Within LAK on r2SCAN geometries, a Ga atom (bonded to 5 O at 1.86 to 2.13 Å) (the higher in coupling of 2 such) in amorphous indium gallium zinc oxide with an atomic ratio of In:Ga:Zn = 4:1:1 (defect-free, quenched sample 4) (remark: such values missed their lab check; a learned potential made the glass; the sign means little, as η is near 1) is found to have a ⁷¹Ga quadrupole coupling constant (C_Q) of 9.3 MHz.